## Ba₂SrMoO₆ (barium strontium molybdenum oxide) [I4/m], holes
r2SCAN + SOC results
remark: The holes are so heavy that they may hop rather than move in bands, which the calculation assumes
Seebeck coefficient at 900 K (doping 1e+18 per cm³): 882 μV/K
Seebeck coefficient at 900 K (doping 1e+19 per cm³): 684 μV/K
Seebeck coefficient at 900 K (doping 1e+20 per cm³): 486 μV/K
Seebeck coefficient at 900 K (doping 1e+21 per cm³): 288 μV/K

## LaCuZnP₂ (lanthanum copper zinc phosphide) [P3m1], holes
HSE06 + SOC results
Seebeck coefficient at 900 K (doping 1e+18 per cm³): 14 μV/K
Seebeck coefficient at 900 K (doping 1e+19 per cm³): 268 μV/K
Seebeck coefficient at 900 K (doping 1e+20 per cm³): 240 μV/K
Seebeck coefficient at 900 K (doping 1e+21 per cm³): 104 μV/K

## GeN₅TaY₂ [Cmc2₁], holes
r2SCAN + SOC results
remark: The undoped crystal's own electrons and holes change the coefficient by 10 μV/K or more up to 10¹⁸ per cm³ at 600 K and up to 10¹⁹ at 900 K, and the second set's often at heavier doping and lower temperature too. Those values, of which some even have their sign reversed, hang on the gap, and on giving electrons and holes the same relaxation time. r2SCAN usually makes a gap too narrow. HSE06 gives these bands a gap of 1.14 eV
Seebeck coefficient at 900 K (doping 1e+18 per cm³): -90 μV/K
Seebeck coefficient at 900 K (doping 1e+19 per cm³): 382 μV/K
Seebeck coefficient at 900 K (doping 1e+20 per cm³): 278 μV/K
Seebeck coefficient at 900 K (doping 1e+21 per cm³): 121 μV/K

## CEr₂N₂O₂ [P3̄m1], negative charge carriers (e⁻)
r2SCAN + SOC results
Seebeck coefficient at 900 K (doping 1e+18 per cm³): -614 μV/K
Seebeck coefficient at 900 K (doping 1e+19 per cm³): -417 μV/K
Seebeck coefficient at 900 K (doping 1e+20 per cm³): -230 μV/K
Seebeck coefficient at 900 K (doping 1e+21 per cm³): -106 μV/K